Calculated properties

| crystal | symmetry | system | method | remark | result |
|---|---|---|---|---|---|
| clean CoSi2(111) with the surface stacking sequence Si/Co/Si | - | F atom (bonded to Ti; F-Ti 1.77 Å) of intact adsorbed TiF4, coverage 0.91 × 10¹⁴ cm⁻² | RPBE ΔSCF on r2SCAN+rVV10 geometries | not checked against measurements | core-level F 1s binding-energy shift (relative to F bonded to Ti in gaseous TiF4, after adding the adsorbate-free surface's work function) -3.59 eV |
| initially bare m-HfO2(-111) after substitution of 0.8 O/nm² by 2 Cl per O removed | - | reaction O(surface) + Cl2(g) → 2 Cl(surface) + 1/2 O2(g), surface area of 1.31 nm² per cell | r2SCAN+rVV10 | not checked against measurements | mean reaction energy (from zero up to this coverage) -1.86 eV |
| amorphous InGaZnO4 of low density (4.75 g/cm³) | - | O atom (bonded to 1 In, 1 Ga and 2 Zn; 3.11 Å from the defect) at interstitial H (charge -1; as H on metal; nearest metals Zn at 1.6 Å, In at 2.1 Å, Zn at 2.1 Å, Ga at 3.0 Å and In at 3.2 Å) | LAK on r2SCAN geometries | such values missed their lab check; a learned potential made the glass; usually not the lowest form at this charge | quadrupole coupling C_Q of ¹⁷O -2.87 MHz |
| silicon replacing nickel at a Σ9 (221)/[1-10] symmetrical tilt grain boundary in NiAl with the CsCl structure | - | solute coverage of 1.35 nm⁻² | PBEsol | not checked against measurements; a lower structure may exist | segregation energy from the same sort of site in bulk NiAl (negative if bound) (most stable site) -1.64 eV |
| surface reaction CH3OH_ads → CH3O_ads + H_ads on RhAl(110), Al/Rh termination | - | - | rev-vdW-DF2 | not checked against measurements | reaction energy (each species adsorbed separately) -0.70 eV |
| corundum (aluminum oxide) | - | N_{O}–C_{O} center, charge +1, spin 1, about C1 symmetry, nucleus: N with 1 C at 1.37 Å and 3 Al at 1.90 to 2.05 Å, part of the defect, 1.37 Å from the atom with the most spin | HSE06 | the ground state is unsure | net p spin on the atom (in its PAW sphere) 0.230 electrons |
| HF on Al-terminated γ-TiAl(110) | - | - | r2SCAN+rVV10//rev-vdW-DF2 | the same calculation in rev-vdW-DF2 missed its lab check on binding energies; some starts fell apart, so it may be short-lived; the slab's lower magnetic state isn't used | harmonic free energy of adsorption at 10 Pa (200 °C) 0.63 eV; harmonic free energy of adsorption at 10 Pa (300 °C) 0.81 eV; harmonic free energy of adsorption at 10 Pa (400 °C) 0.99 eV |
| reaction IrCp(CO)2(g) + 5/8 N2H4(g) → Ir(s) + 3/4 CpH(g) + 5/4 HCN(g) + 2 CO(g) + 7/8 H2(g) | - | - | r2SCAN+rVV10//rev-vdW-DF2 | this method missed its lab check, putting depositions too far uphill | electronic reaction energy 2.79 eV; reaction free energy with each gas at 1 bar (200 °C) 0.13 eV; reaction free energy with each gas at 1 bar (300 °C) -0.33 eV; reaction free energy with each gas at 1 bar (400 °C) -0.80 eV |
| amorphous SiO2 with 4.1 OH/nm² | - | bis(acetylacetonato)dicarbonylruthenium adsorbed on a full inhibitor layer of acetic acid (bound by AcOH + OH* → C2H3O2* + H2O; 3.4 per nm²), less one molecule per cell,, lateral cell area 1.45 nm², under 10 Pa of gas | transition-state theory on optB88-vdW//r2SCAN+rVV10 | not checked against measurements; one patch of a glass that a learned potential made; the slab has a lower form; with estimated vibrations | log10 of the equilibrium fractional coverage by the intact molecule, ignoring reactions (250 °C) -3.4 |
| unsupported 8-cation-layer slab model of the (110) surface of cubic fluorite CeO2 (Fm-3m) | - | 2 HF adsorbed on each surface per 42 Å² cell | LDA on r2SCAN+rVV10 geometries | not checked against measurements | surface energy (mean of both faces, relative to the crystal and free HF at 0 K) 0.00 J/m²; energy relative to the bulk cubic (fluorite, Fm-3m) phase and free HF at 0 K 1.3 meV per cation; energy change from the bare film (per HF taken up, negative if favorable) -1.738 eV |
| rock-salt magnesium oxide | - | P_{O}, total magnetic moment 1 μB for q = +4 and 0 μB for q = +3 | DD-r2SCAN | it has rearranged away from the named sites; one charge is never the lowest (negative U); an unsure charge correction | transition level above valence band (+4/+3) 2.37 eV; transition level below conduction band (+4/+3) 6.25 eV |
| the gas-phase dissociative ionization e⁻ + VOF → VF⁺ + O + 2 e⁻ | - | - | r2SCAN-D4//ωB97X-D3(BJ) | not checked against measurements | thermochemical threshold energy at 0 K 14.06 eV |
| gas-phase reaction B(nPr)3 → B(nPr)2 + nPr | - | - | ωB97M(2)//PBE0-D3(BJ) | not checked against measurements | bond dissociation enthalpy at 298 K 419.3 kJ/mol |
| a single Ta adatom on Al(111) | - | - | r2SCAN+rVV10 | - | distance to the nearest Al atom (at its lowest site) 2.52 Å; height above the clean surface's outermost atom (at its lowest site) 1.78 Å; magnitude of its Hirshfeld spin moment (at its lowest site) 0.94 μB |
| clean Ru(0001) | - | F atom (bonded to 2 Ru of the surface) of reacted NF3 (split into N (on Ru) and 3 × F (on Ru)), coverage 0.99 × 10¹⁴ cm⁻² | PBEsol ΔSCF on r2SCAN+rVV10 geometries | not checked against measurements; other products may be lower | core-level F 1s binding-energy shift (relative to F bonded to N in gaseous NF3, after adding the adsorbate-free surface's work function) -6.65 eV |
| 1L-SnTe in the SnS-type phase | - | biaxial strain of +1%, optimized from a polar starting geometry | r2SCAN+rVV10 | not checked against measurements | valence band maximum relative to the vacuum above (at 0.80 of the way from Γ to X) -4.362 eV; conduction band minimum relative to the vacuum above (at 0.80 of the way from Γ to X) -3.348 eV |
| reaction MoHCp(CO)3(g) + 1/4 CH3CH(CH3)OH(g) → Mo(s) + 1/4 CH3C(CH3)O(g) + 13/8 CH2CHCCH(g) + 3/2 CO2(g) | - | - | RPBE//rev-vdW-DF2 | this method missed its lab check, putting depositions too far uphill | electronic reaction energy 2.56 eV; reaction free energy with each gas at 1 bar (200 °C) 0.84 eV; reaction free energy with each gas at 1 bar (300 °C) 0.49 eV; reaction free energy with each gas at 1 bar (400 °C) 0.14 eV |
| perovskite phase of CdZrO3 | - | sp. gr. R3c, zero applied stress, pseudo-cubic basis with c ≥ b ≥ a | PBEsol on r2SCAN+rVV10 geometries | this method missed its lab check | optical permittivity along a 5.24; optical permittivity along b 5.24; optical permittivity along c 5.24 |
| NF3 adsorbed on hydroxylated bixbyite Y2O3(111), with 3.1 bridging OH per nm² | - | coverage 0.52 per nm², reacted: split into NO (with O from the surface, on O and Y) and 3 × F (on Y), 3 F-N bonds opened | RPBE-D3//r2SCAN+rVV10 | not checked against measurements; other products may be lower | reactive adsorption energy from the gas (negative if exothermic) -5.85 eV |
| C49 ZrSi2(001) homojunction at an interfacial O coverage of 2.4 atoms nm⁻² | - | bottom-to-top order, close-packed directions parallel | r²SCAN | this method missed its lab check; an idealized interface | work of separation (at the weakest cut) 2.34 J/m² |
| beta-Ga2O3 | C2/m | interstitial Cu, charge +1, no free-carrier scattering, averaged over directions | r2SCAN + T-matrix and Boltzmann transport | this method missed its lab check on dopants that give free carriers; the defect's scattering is probably a little low | threshold defect concentration (lowering the lattice thermal conductivity at 300 K by 10%) 4.8e+19 cm⁻³; threshold defect concentration (lowering the lattice thermal conductivity at 300 K by 50%) 8.3e+20 cm⁻³ |
| an adatom of H on free-standing monolayer 2H-MoTe2 | - | - | HSE06 | the same atoms are lower as another defect; not checked against measurements | formation energy when neutral (from H2 gas) 1.62 eV |
| lone tantalum atom on a free-standing one-layer 1H-TaS2 membrane with one missing S atom in the top face | - | deposited from above, final relaxed position | rev-vdW-DF2 | the same calculation in r2SCAN+rVV10 missed its lab check | height above the sheet's mid-plane 2.01 Å |
| tetragonal NbAs (niobium arsenide) | I4_1md | freestanding 0.59 nm (001) film, asymmetric slab of 4 atomic layers, Nb-terminated top surface, T = 300 K, transport along the lower-conductivity in-plane <100> direction | PBEsol on rescaled r2SCAN geometries | not checked against measurements | ballistic conductance per width (Fermi level shifted by -0.2 eV) 5.20 G₀/nm; ballistic conductance per width (Fermi level shifted by -0.1 eV) 4.32 G₀/nm; ballistic conductance per width (Fermi level shifted by +0.1 eV) 3.89 G₀/nm; ballistic conductance per width (Fermi level shifted by +0.2 eV) 2.69 G₀/nm |
| RuSi thermal ALD (RuH2(PF3)4/purge/SiHCl3/purge/H2/purge) on RuSi(110) (CsCl-type, Ru/Si-terminated) | - | doses: 10 Pa for 2 s then 100 Pa for 10 s then 100 Pa for 10 s, with 5 s purges | a mean-field microkinetic model on r2SCAN+rVV10//rev-vdW-DF2 (worse than guessing on published processes) | this model missed its lab check; growth from the precursor alone may be false; some by-products' volatility is assumed; self-limited growth, off the film's composition; not yet steady | net Ru growth per cycle (200 °C) 0.54 atoms/nm²; net Si growth per cycle (200 °C) 0.80 atoms/nm² |
| amorphous Si3N4 with 4.3 NH2 and 4.3 NH per nm² | - | reaction [C2H3O2]* + RuCp2 → C5H5* + [C2H3O2]Ru(C5H5) (RuCp2 = bis(cyclopentadienyl)ruthenium) at a full inhibitor layer of acetic acid (bound by AcOH + NH2* → C2H3O2* + NH3; 4.3 per nm²), 1.16 nm² cell, gas at 10 Pa | transition-state theory on r2SCAN+rVV10 | not checked against measurements; from a constrained structure, not a true saddle; its edge-sharing tetrahedra may be unusually reactive; one patch of a glass that a learned potential made; the slab has a lower form; with estimated vibrations | log10 of the prefactor of the reaction from the adsorbed state in s⁻¹ (250 °C) 11.8; log10 of the rate constant of the reaction from the adsorbed state in s⁻¹ (250 °C) -34.2 |
| tetragonal CuAl2 (copper dialuminide) | I4/mcm | freestanding 0.57 nm (110) film, 5 atomic layers, Al termination on both faces, as-cut d12 = 1.35 Å to the subsurface Al layer, ordered H overlayer on the top face, coverage 4.9 atoms nm⁻² | r²SCAN | this method missed its lab check on elements' work functions | work function (mean of the top and bottom faces) 4.48 eV |
| adsorbed SiH2N(C(CH3)(NCH3))(CH3) on the (111) surface of nickel | - | - | RPBE//rev-vdW-DF2 | the same calculation in rev-vdW-DF2 missed its lab check | formation energy (against CH4(g), NH3(g), SiH4(g) and H2(g)) 4.55 eV |
| SiBr3N(CH3)2 adsorbate on the silicon-terminated (111) face of TiSi2 in the C54 structure | - | - | rev-vdW-DF2 | - | zero-point energy change on adsorption 0.02 eV; net Bader charge on the adsorbate -0.01 e; work function change on adsorption (one adsorbate per 1.36 nm²) -0.31 eV; highest harmonic wavenumber of the adsorbate 3029 cm-1 |
| 4H-silicon carbide | - | Va_{Si}–C_{Si} center, 4H polytype, charge -3, spin 1/2, on the hexagonal site of Si and the quasi-cubic site of Si, about Cs symmetry, nucleus: C with 1 C at 1.67 Å and 3 Si at 1.92 to 1.94 Å, 2.6 Å from the atom with the most spin, mean of 2 alike | r2SCAN on HSE06 geometries | in a test radical the isotropic part was over 25% off the all-electron value | isotropic ¹³C hyperfine coupling a 17.3 MHz; axial ¹³C hyperfine coupling b (A∥ = a + 2b) 1.88 MHz |
| hexagonal Co (cobalt) | P6_3/mmc | interstitial O (O_{i}) diffusion, ferromagnetic, highest transition state on the 3D diffusion path, O with 4 Co neighbors | RPBE | rough, from a coarse k-mesh | relaxation volume 12.1 Å³ |
| single-layer WSe2 with an amorphous Al2O3 overlayer | - | mean line of the regular W atoms inside the monolayer WSe2 in a stack | PBEsol on HSE06+D3(BJ) geometries | one small model of the interface | standard deviation over atoms of the initial-state W 4f shift 0.02 eV |